zinc-blende indium monoantimonide(110), d_slab = 11.6 Å / DFT (PBEsol) / surface formation energy 0.45 J m⁻²
AlN (space group F-43m), (110) surface, 9.3 Å film / r2SCAN meta-GGA (remark: doubtful: it includes the strain energy of another functional's geometry) / surface formation energy 2.53 J m⁻²
CdMgSSe(11-20) (space group P3m1, #156), d_slab = 8.3 Å / MS2 (remark: doubtful: it includes the strain energy of another functional's geometry) / surface formation energy 0.40 J m⁻²
B20 manganese silicide(001), d_slab = 8.9 Å / DFT-LDA (remark: doubtful: it includes the strain energy of another functional's geometry) / surface formation energy 2.74 J m⁻²
TaGe2 (space group P6222), (0001) surface, 4.5 Å film / DFT (PBEsol) / surface formation energy 1.83 J m⁻²
Tl3Pb (space group P63/mmc), (0001) surface, 11.2 Å film / PET-OMAD-S (machine-learned potential) / surface formation energy 0.33 J m⁻²
Co2GeSi (space group P21), (100) surface, 13.6 Å film / DFT (PBEsol) (remark: doubtful: it includes the strain energy of another functional's geometry) / surface formation energy 1.80 J m⁻²
Al8KY(010) (space group C2/m, #12), d_slab = 8.6 Å / PET-OMat-S (machine-learned potential) / surface formation energy 0.72 J m⁻²
ScInO3 (space group R3c), (11-20) surface, 5.4 Å film / vdW-DF (remark: doubtful: it includes the strain energy of another functional's geometry) / surface formation energy 1.36 J m⁻²
bcc elemental chromium(111), d_slab = 5.7 Å / DFT (PBEsol) (remark: doubtful) / surface formation energy 3.99 J m⁻² [experiment: Cr (Im-3m): mean surface energy = 2.3 J/m² (at the melting point)]
rock-salt InN (space group Fm-3m), (001) surface, 9.3 Å film / PET-OMAD-S (machine-learned potential) / surface formation energy 0.84 J m⁻²
Al (space group Fm-3m), (111) surface, 14.0 Å film / DFT-LDA (remark: doubtful: it includes the strain energy of another functional's geometry) / surface formation energy 0.99 J m⁻² [experiment: Al (Fm-3m): mean surface energy = 0.98 J/m² (solid-vapor surface)]
elemental sulfur (S) (space group Cmmm, #65), (001) facet, d_slab = 7.7 Å / PBE+D3(BJ) / surface formation energy 0.38 J m⁻²
lanthanum yttrium sulfide (LaYS3) (space group P3m1, #156), (11-20) facet, d_slab = 9.0 Å / DFT (PBEsol) / surface formation energy 0.67 J m⁻²
bismuth arsenide (BiAs) (space group C2/m, #12), (100) facet, d_slab = 14.4 Å / PET-OMAD-S (machine-learned potential) / surface formation energy 0.25 J m⁻²
ordered W0.5Mo0.5N(100) (space group Imm2, #44), d_slab = 5.7 Å / rev-vdW-DF2 (remark: doubtful: it includes the strain energy of another functional's geometry) / surface formation energy 2.24 J m⁻²